Simulation summary

[revTPSS] eulytine (Bi4Si3O12), point defect Cr_Si, 1 in 6: cell spin magnetic moment = 2 μ_B, maximum local spin moment = 1.718 μ_B
[DFT-PBEsol] tetragonal Sn2TiO4 (P4_2/mbc, no. 135), point defect Mo_Sn, 1 in 8 (remark: doubtful: the moment doesn't fit the electron count, so bands are partly filled on this k-mesh): cell spin magnetic moment = 2.999 μ_B, maximum local spin moment = 1.353 μ_B
[DFT-PBEsol] HP-clinoenstatite MgSiO3, point defect C_O (4-fold site), 4.17% C: cell spin magnetic moment = 2 μ_B, maximum local spin moment = 0.929 μ_B
[DFT-r2SCAN] Heusler MnCo2Sn, point defect Zn_Co, 1 in 16 (remark: doubtful): cell spin magnetic moment = 43.43 μ_B